First-principles data

At the PBEsol on HSE06 geometries level, Zn_Si-O_i in diamond cubic Si (space group Fd-3m, #227) (charge -1, spin 1/2, about Cs symmetry, nucleus: Si with 3 Si at 2.33 to 2.36 Å and 1 Zn at 2.36 Å, 3.46 Å from the atom with the most spin) (remark: the isotropic part lacks core polarization) shows an isotropic hyperfine constant a(²⁹Si) of -90.9 MHz and a ²⁹Si anisotropic HFCC A_aniso (A∥ = A_iso + 2A_aniso) of -12.6 MHz.